At the DFT-r2SCAN level, tetragonal SnZr2Mg (I4/mmm) shows a spectral reflectance R(λ) at 450 nm of 46 %, a spectral reflectance R(λ) at 550 nm of 48 %, a spectral reflectance R(λ) at 633 nm of 48 % and a spectral reflectance R(λ) at 650 nm of 48 %.